Computed values

Formula  Case  Functional  Remark  Mean H-N ICOHP (added H bonded to 1 N) [eV]  Mean H-N bond order ICOBI (added H bonded to 1 N)
restructured amorphous Si₃N₄ surface bearing NH₂ and NH following uptake of 0.9 HCl per nm²  1.16 nm² surface cell  r2SCAN+rVV10  a rebuilt layer, which a real surface needn't reach; from a provisional projection; one patch of a glass that a learned potential made  -8.84  0.88